First-principles data

HSE06 gives Y2ScHf3Ir6 (Immm) a density of states N(E) averaged over approximately EF ± 0.4 eV of 0.381 states/eV per atom and a ΔH_mix relative to ScHfIr2 (I4/mmm) and YHfIr2 (I4/mmm) of 2.112 meV atom⁻¹.
PBEsol predicts that Co-site Ca (Ca_Co) in cubic Laves phase TiCo2 (1 of 16 replaced) has a density of states N(E) averaged over approximately EF ± 0.4 eV of 1.419 states/eV per atom.